compound; symmetry; system; theory; remark; mean surface energy of the equilibrium shape [J/m²]; share of the equilibrium shape on its main form of face [%]; flatness of the equilibrium shape; elongation of the equilibrium shape; sphericity of the equilibrium shape; formation energy of a 5 nm particle [eV per atom]
beta-VTeO4; P21/c, #14; -; r²SCAN; -; 0.48; 34; 1.24; 1.7; 0.83; -1.801
CsSeS; P21/c, #14; -; r²SCAN+rVV10; -; 0.24; 26; 1.21; 1.21; 0.92; -0.763
Hf3HgB4Bi; P3m1, #156; -; r²SCAN; -; 0.50; 80; 7.21; 1; 0.51; -0.579
lambda-Ta2O5; -; -; r²SCAN; -; 0.90; 56; 1.12; 1.55; 0.83; -2.969
CaDyRu2Si2; P4/nmm, #129; -; r²SCAN; -; 0.91; 59; 3.18; 1; 0.74; -0.617
rutile GeO2; P42/mnm, #136; -; r²SCAN; -; 1.40; 27; 1; 1.6; 0.93; -1.713
NaSr4Cu2Si2Cl3; R-3m, #166; -; r²SCAN+rVV10; -; 0.63; 36; 1.76; 1; 0.90; -1.231
orthorhombic BaGeO3; -; -; r²SCAN; -; 0.61; 40; 1.55; 1.03; 0.88; -2.398
Pd15Se2; P-4m2, #115; -; r²SCAN; with most of the surface rearranged; 0.69; 60; 3.44; 1; 0.73; 0.052
Ra4Bi3; I-43d, #220; face: (1 0 0); r²SCAN+rVV10; with most of the surface rearranged; 0.48; 58; 1; 1; 0.93; -0.853
LiIn2N2; P63/mmc; -; r²SCAN; -; 0.91; 47; 1.62; 1; 0.83; -0.098
Nd4TeSe5; I-4, #82; -; r²SCAN+rVV10; -; 0.79; 32; 1.09; 1; 0.96; -1.957